Calculated properties

## Ba6SrCa5Mg4 (C2/m)
r2SCAN meta-GGA results
avg. distance from Sr to its 4 NNs: 4.159 angstrom
avg. distance from Ca to its 4 NNs: 3.669 angstrom